formula	case	method	remark	quadrupole coupling C_Q of ¹⁷O [MHz]
amorphous In-Ga-O with In:Ga = 1:5	O atom (bonded to 1 In and 2 Ga at 1.92 to 2.09 Å), defect-free, quenched sample 1	HSE06 on r²SCAN geometries	such values missed their lab check; a learned potential made the glass	5.32